Simulation summary

crystal  symmetry  system  functional  remark  hole eff. mass (directional harmonic avg.) [mₑ]
CaBrCl  P2/m  -2.4% biaxial strain in the (001) plane  DFT (PBE)  doubtful  1.526
TiTlCsCl6  P3m1, no. 156  -  DFT (PBE)  doubtful  3.152